First-principles data

Calculations on GeS (space group P4/nmm) with r²SCAN+rVV10 yield a m_e* of 0.22 m₀. With r²SCAN+U, we obtain for PtCrSbO6 (space group #102) a m_e* of 1.20 m₀. Calculations on CrBrCl (space group #8) with r²SCAN+U+rVV10 yield a m_e* of 1.80 m₀. With r²SCAN+rVV10, we obtain for Te2O3F3 (space group #148) a m_e* of 1.70 m₀. Calculations on Zn2PdO4 (space group #91) with r2SCAN meta-GGA yield a m_e* of 1.30 m₀. With r2SCAN meta-GGA, we obtain for EuMnSbF (space group #129) a m_e* of 2.00 m₀. Calculations on K2NdPmTe4 (space group #10) with r²SCAN+rVV10 yield a m_e* of 0.49 m₀. Calculations on NiFeCrO4 (space group P4122) with r²SCAN+U yield a m_e* of 13.00 m₀. Calculations on Tb(HSeO3)(SeO3)·2H2O (space group #19) with r²SCAN+rVV10 yield a m_e* of 5.60 m₀. With r²SCAN+rVV10, we obtain for C10H8Ag3ClN2O4S2 (space group #15) a m_e* of 3.70 m₀. With r2SCAN meta-GGA, we obtain for Ag2HgF4 (space group Imma) a m_e* of 0.45 m₀. With r²SCAN+rVV10, we obtain for Rb6Pd3Br4Cl8 (space group Amm2) a m_e* of 1.10 m₀. Calculations on BiSbTe3 (space group P2/m) with r²SCAN+rVV10 yield a m_e* of 0.18 m₀. Calculations on SrBiGaO4 (space group #63) with r2SCAN meta-GGA yield a m_e* of 0.76 m₀. With r²SCAN+rVV10, we obtain for TaCu3Po2Se2 (space group #35) a m_e* of 0.92 m₀. With r²SCAN+rVV10, we obtain for FrMgP (space group P4/nmm) a m_e* of 0.32 m₀. Calculations on LaSbTe (space group #62) with r²SCAN+rVV10 yield a m_e* of 0.53 m₀. Calculations on double perovskite Sr2CdWO6 (space group #14) with r2SCAN meta-GGA yield a m_e* of 2.10 m₀. With r²SCAN+rVV10, we obtain for CaZnAsCl (space group R-3m) a m_e* of 0.17 m₀. With r2SCAN meta-GGA, we obtain for SrAgP3O9 (space group P-1) a m_e* of 0.63 m₀. With r²SCAN+U, we obtain for NiRhNbO6 (space group #102) a m_e* of 3.70 m₀. With r²SCAN+U, we obtain for SrBiMnSbO6 (space group #7) a m_e* of 1.10 m₀. Calculations on C11H13NO (space group #4) with r²SCAN+rVV10 yield a m_e* of 8.40 m₀. With r²SCAN+U, we obtain for Cr2Ge2O7 (space group C2/m) a m_e* of 2.00 m₀.